{"formula": "amorphous In-Zn-O with In:Zn = 1:5", "case": "O atom (bonded to 4 Zn at 1.93 to 1.99 Å), undefected host, quenched structure no. 6", "xc": "r²SCAN", "remark": "such values missed their lab check; a learned potential made the glass", "quadrupole coupling C_Q of ¹⁷O [MHz]": 3.54, "field-gradient asymmetry η": 0.54}
{"formula": "amorphous Al2O3 on amorphous InGaZnO4", "case": "Ga atom (bonded to 4 O at 1.82 to 1.90 Å; 3.4 Å from the defect's centre; 1.2 Å into the amorphous InGaZnO4 from the interface) at an O vacancy with added H (charge +3; 0.4 Å into the amorphous InGaZnO4 from the interface) in a stack", "xc": "HSE", "remark": "one small model of the interface; includes a wider rearrangement of the stack; an unsure alignment; atoms move off their sites; the passivant doesn't stay bonded at the defect", "intrinsic-atomic-orbital (IAO) charge of Ga (ground state) [e]": 1.09}
{"formula": "α-quartz SiO2(10-10) (7.6 vicinal silanols nm⁻²)", "case": "band of the O-H stretch of hydrogen-bonded OH bonded to Si (3 modes per cell) at the reacting site before the step O-H* + HfCl4 → O-HfCl3* + HCl, 1.3 nm² per periodic cell", "xc": "rev-vdW-DF2", "mean length of the stretching bonds [Å]": 0.994}
{"formula": "diffusion of the Si self-interstitial along the Σ3 (112)[1-10] symmetric tilt grain boundary in fluorite CoSi2", "xc": "r²SCAN", "remark": "not checked against measurements; the defect's lowest form includes an antisite, and might come apart", "segregation energy from the same defect in bulk CoSi2 (negative if bound) [eV]": 0.10}
{"formula": "extra Mn atom in fluorosilicate glass (SiOF) with 7% F", "case": "charge q = 0, average of all cells", "xc": "HSE06 on r2SCAN geometries", "remark": "not checked against measurements; the glass is a bond-switching model; charge or spin leaves the guest in some cells", "barrier to migrate 10 Å from its lowest site [eV]": 2.35}
{"formula": "Ru(0001) (clean)", "case": "gain peak (mostly the N-C stretch of CH3 bonded to N) in the infrared difference spectrum (after less before, reacting groups only, field normal to the surface, 20 cm-1 line width) of the step NMe2* → NMe* + CH3* (earlier: NMe2 is adsorbed alone), 1.0 nm² per periodic cell", "xc": "r2SCAN+rVV10", "remark": "not checked against measurements; the product may have lower forms", "infrared intensity gained (per cell, as that of one line of the same height) [km/mol]": 7.4}
{"formula": "initially bare (111)-oriented Cu2O after a surface uptake of 7.3 × 10¹⁴ HCl/cm²", "case": "removal of one surface atom as H2O(g), 1.24 nm² slab cell", "xc": "RPBE//r2SCAN+rVV10", "remark": "not checked against measurements; a rebuilt layer, which a real surface needn't reach; an upper bound", "removal energy (at the easiest site found, with any ligands taken from the surface) [eV]": 0.68}
{"formula": "the gas-phase protolysis Mo(OH)2F4 + H2O → Mo(OH)3F3 + HF", "xc": "ωB97M-V//ωB97X-D3(BJ)", "remark": "this method missed its lab check on transition metals' reaction enthalpies", "reaction enthalpy at 298 K [kJ/mol]": 17.6, "Gibbs energy of reaction at 100 °C and 1 bar [kJ/mol]": 21.3, "Gibbs energy of reaction at 200 °C and 1 bar [kJ/mol]": 22.2, "Gibbs energy of reaction at 300 °C and 1 bar [kJ/mol]": 22.9, "Gibbs energy of reaction at 400 °C and 1 bar [kJ/mol]": 23.5}